First-principles data

According to PBEsol on HSE06 geometries, Cl on O's site next to Y on Al's site in α-Al2O3 (R-3c) (charge +2, spin 1/2, about C1 symmetry) has a net spin on all the Al atoms of -0.01 electrons, a net spin on all the Cl atoms of 0.01 electrons, a net spin on all the O atoms of 0.99 electrons and a net spin on all the Y atoms of 0.01 electrons.

According to HSE06, the zirconium–zirconium complex (Zr_Al–Zr_Al) in wurtzite aluminum nitride (q = -1, S = 1/2, approximate Cs symmetry) has a net spin on all the Al atoms of 0.20 electrons, a net spin on all the N atoms of 0.26 electrons and a net spin on all the Zr atoms of 0.53 electrons.